Crystal & Space group & System & Functional & Remark & Substitutional energy [eV] \\
\hline
trigonal ScGe$_{2}$SbTe$_{5}$ & P3m1, #156 & Sn on the Sb site (Sn$_{Sb}$), 1 in 4 & MACE-MPA-0 (machine-learned potential) & doubtful: it includes the strain energy of another functional's geometry & -0.47 \\
monoclinic Sc$_{2}$InGaN$_{4}$ & P2$_{1}$/m, #11 & Pb on the Ga site (Pb$_{Ga}$), 1 in 4 & DFT (LDA) & doubtful: it includes the strain energy of another functional's geometry & 3.34 \\
monoclinic TaNbO$_{5}$ & Pm, #6 & W on the Nb site (W$_{Nb}$), 1 in 4 & PET-MAD-S 1.6 (machine-learned potential) & - & 2.06 \\
In4AlGaP4As2 & P2 & S substituting for As, 1 in 4 & MACE-MPA-0 (machine-learned potential) & - & -0.48 \\
bcc Ba & - & substitutional Cs (Cs$_{Ba}$), 1 in 32 & DFT-PBEsol & - & 0.61 \\
B2 YCu & - & Ga on the Cu site (Ga$_{Cu}$), 1 in 16 & PET-MAD-S 1.6 (machine-learned potential) & - & -0.92 \\
monoclinic ScBAs$_{2}$ & Cm, #8 & Sn on the Sc site (Sn$_{Sc}$) (12-fold site), 1 in 9 & DFT-r2SCAN & doubtful: it includes the strain energy of another functional's geometry & 3.11 \\
cubic Se & Pm$\bar{3}$m, #221 & substitutional I (I$_{Se}$), 1 in 64 & DFT-r2SCAN & doubtful & 0.48 \\
HfTiSi2 & Pmc21 & Ag substituting for Ti, 1 in 8 & r²SCAN+rVV10 & doubtful: it includes the strain energy of another functional's geometry & 3.41 \\
SnZrGe2Si2N8 & Pm & Sb substituting for Ge (site 1 of 2), 1 in 6 & AM05 & doubtful: it includes the strain energy of another functional's geometry & 2.66 \\
hexagonal KMo$_{3}$Se$_{3}$ & P6$_{3}$/m, #176 & Cl on the Se site (Cl$_{Se}$), 1 in 12 & DFT-r2SCAN & doubtful & 0.58 \\
monoclinic MoB & C2/c, #15 & W on the Mo site (W$_{Mo}$), 1 in 14 & DFT-PBEsol & - & 0.23 \\
cubic Co$_{3}$NiFe$_{8}$ & Pm$\bar{3}$m, #221 & Ge on the Fe site (Ge$_{Fe}$), 1 in 16 & DFT-r2SCAN & doubtful: it includes the strain energy of another functional's geometry & -0.95 \\
monoclinic InGaN$_{2}$ & Cm, #8 & C on the N site (C$_{N}$) (site 6 of 6), 1 in 18 & RPBE & doubtful: it includes the strain energy of another functional's geometry & 2.94 \\
WSSe & - & N substituting for S in a sheet, 1 in 12 & DFT-PBEsol & - & 1.66 \\
Ca3NSb & Pm-3m & Sn substituting for Sb, 1 in 7 & PW91 & doubtful: it includes the strain energy of another functional's geometry & 1.56 \\